Computed values

1. β-Ga$_{2}$O$_{3}$ (C2/m), N–Zn complex (N$_{\mathrm{O}}$–Zn$_{\mathrm{Ga}}$), charge +2, spin 1, on the Ga site with 4 O at a mean 1.84 Å and the O site with 3 Ga at a mean 1.91 Å, about C1 symmetry: r²SCAN on HSE06 geometries (remark: the ground state is unsure) combined contribution of all gallium atoms to the net spin magnetisation 0.05 electrons, combined contribution of all nitrogen atoms to the net spin magnetisation 1.29 electrons, combined contribution of all oxygen atoms to the net spin magnetisation 0.61 electrons, combined contribution of all zinc atoms to the net spin magnetisation 0.05 electrons
2. monoclinic InGaZnO$_{4}$ (P2/m), Ir replacing Ga, Ga/Zn order: rows, defect charge: 0, spin S: 1, approx. point group: Cs: PBEsol on HSE06 geometries combined contribution of all gallium atoms to the net spin magnetisation 0.04 electrons, combined contribution of all indium atoms to the net spin magnetisation 0.01 electrons, combined contribution of all iridium atoms to the net spin magnetisation 1.29 electrons, combined contribution of all oxygen atoms to the net spin magnetisation 0.60 electrons, combined contribution of all zinc atoms to the net spin magnetisation 0.07 electrons
3. GaN, Ir replacing Ga, Q = +1, S = 1/2, point group ~Cs: r²SCAN on HSE06 geometries combined contribution of all gallium atoms to the net spin magnetisation 0.06 electrons, combined contribution of all iridium atoms to the net spin magnetisation 0.55 electrons, combined contribution of all nitrogen atoms to the net spin magnetisation 0.39 electrons
4. GaP, Ga-on-P antisite, spin-3/2 center with charge +1 and near-T$_{d}$ symmetry: DD-PBE0 on HSE06 geometries (remark: the ground state is unsure) combined contribution of all gallium atoms to the net spin magnetisation 1.95 electrons, combined contribution of all phosphorus atoms to the net spin magnetisation 1.05 electrons
5. Si, Ga–Ni complex (Ga$_{\mathrm{Si}}$–Ni$_{\mathrm{i}}$), Q = 0, S = 1/2, point group ~Cs: DD-PBE0 on HSE06 geometries combined contribution of all gallium atoms to the net spin magnetisation 0.10 electrons, combined contribution of all nickel atoms to the net spin magnetisation 0.25 electrons, combined contribution of all silicon atoms to the net spin magnetisation 0.65 electrons